* ZrNi5B2 (Immm), (100) surface, 6.7 Å film: DFT-LDA theoretical energy gap 0.00 eV
* Ba2RuZnN (#123), substitutional O on the N site (O_N), 1 in 6: r²SCAN substitutional energy -2.53 eV
* CdHg2S2Se (#36), substitutional Te on the S site (Te_S), 1 in 12: r²SCAN theoretical electronic gap between occupied and empty levels 0.196 eV
* Nb3MoAl2C2 (#156): WC DOS within ~0.4 eV of E_F 0.397 states/eV per atom
* LiTlHgTe2 (#12), (110) surface, 8.6 Å film: HISS theoretical direct band gap 2.125 eV
* Mg3YRhNi7 (#160), substitutional Co on the Rh site (Co_Rh), 1 in 4: GGA-PBEsol (remark: doubtful) substitutional energy 0.83 eV
* Sn2Ge4SeTe5 (#6), neutral Te antisite on the Ge site (Te_Ge) (next to 1 Se and 5 Te), 48-atom cell: HSE theoretical electronic gap between occupied and empty levels 0.000 eV
* Fe3Co2 (#123): GGA-PBEsol DOS within ~0.2 eV of E_F 0.616 states/eV per atom, spin polarization near E_F -34.66 %, largest atomic spin magnetic moment 2.763 Bohr magnetons
* InAl4As4Sb (#160), (11-20) surface, 4.1 Å film: HSE electron affinity 3.47 eV
* Pd5Se8 (#119), neutral Se monovacancy (V_Se) (3-fold site), 26-atom cell, Pd-rich: r²SCAN defect formation enthalpy ΔH_f 0.37 eV
* NbMoN2 (#162): GGA-PBEsol (remark: doubtful) energy relative to the composition-weighted average of MoN and NbN in their P63/mmc forms -15.29 meV/atom
* Sn3S2Se4, neutral Sn monovacancy (V_Sn) (next to 1 S and 5 Se) in a sheet, 27-atom cell: HSE (remark: doubtful) electron affinity 4.66 eV